Calculated properties

AgGeSiTe4 (space group C2/m) was studied in r²SCAN+rVV10, where its total magnetic moment per atom equals 0.00 Bohr magnetons per atom.
Within r2SCAN meta-GGA, BaAgZnO3 (space group P4/nmm) (remark: the magnetic order is undecided) is found to have a site magnetic moment (max.) of 0.59 μB, a J_s of 0.12 T, an absolute DOS spin polarization at E_F of 55 % and an energy of the lowest non-ferromagnetic order relative to the ferromagnetic state of 1 meV per magnetic atom.
Within r2SCAN meta-GGA, HfV2Zn4 (space group P-6m2) is found to have a site magnetic moment (max.) of 1.95 μB, a J_s of 0.00 T, an absolute DOS spin polarization at E_F of 0.00 % and an energy of the lowest non-ferromagnetic order relative to the ferromagnetic state of -175.8 meV per magnetic atom.
SrAgTiNbO6 (space group I-4) was studied in r2SCAN meta-GGA, where its atomic volume equals 12.1 Å3/atom.
Within r2SCAN meta-GGA, CsCuHfS3(100) surface (space group P2_1/m) is found to have a surface energy γ of 0.29 J m-2.
GaMoO3 (space group R-3) was studied in HSE06 hybrid DFT, where its D_calc equals 6.56 g/cm3.
Hf5C2 (space group Cm) was studied in r2SCAN meta-GGA, where its D_calc equals 12.74 g/cm3, its E_compound − E_competing phases equals 19 meV atom⁻¹, its cohesive energy E_c equals 7.36 eV atom⁻¹ and its total density of states (TDOS) at E_F equals 0.40 per eV per atom.
BaFeNiP2 (space group I-4m2) was studied in r2SCAN meta-GGA, where its site magnetic moment (max.) equals 2.31 μB, its J_s equals 0.00 T, its absolute DOS spin polarization at E_F equals 0.00 % and its energy of the lowest non-ferromagnetic order relative to the ferromagnetic state equals -216 meV per magnetic atom.
Within r²SCAN+U, BaLaMnF7 (space group Pna2_1) (remark: the magnetic order is undecided) is found to have a total magnetic moment per atom of 0.50 Bohr magnetons per atom.
Within r2SCAN meta-GGA, ScZr3N5 (space group C2/m) is found to have a total magnetic moment per atom of 0.00 Bohr magnetons per atom.
Within r²SCANh, Sr2RuH6 (space group Fm-3m) is found to have a calculated band-gap energy of 3.40 eV.
Within r2SCAN meta-GGA, zircon-type ScPO4(310) surface is found to have a surface energy γ of 0.92 J m-2.
Within r²SCAN+rVV10, Fr2KSb (space group Pmn2_1) is found to have a formation energy from the elements of -0.50 eV atom⁻¹.
AlTi2N3 (space group P-3m1) (spin polarisation off) was studied in r2SCAN meta-GGA, where its D_calc equals 5.01 g/cm3, its cohesive energy E_c equals 6.32 eV atom⁻¹ and its total density of states (TDOS) at E_F equals 0.269 per eV per atom.
Within r²SCAN+U, Fe3RhO6 (space group Cm) is found to have an energy lowering from the trial's own spin structure to the most stable one found, whether collinear or non-collinear of 3.7 meV per magnetic atom, a non-collinear energy gain ΔE at fixed cell and atomic positions of 8.0 meV per magnetic atom, a ∠(S_i, S_j) for the closest spins that are neither parallel nor antiparallel of 144 degrees, an energy lowering from the most stable collinear to a non-collinear spin structure of 3.7 meV per magnetic atom, a noncoplanar energy gain ΔE vs. the lowest collinear or coplanar spin arrangement of 0.0 meV per magnetic atom and an energy of the FM state above the lowest magnetic order (collinear or noncollinear) of 202 meV per magnetic atom.
Within r2SCAN meta-GGA, Cu5O4F (space group Pma2) is found to have a formation energy from the elements of -0.85 eV atom⁻¹.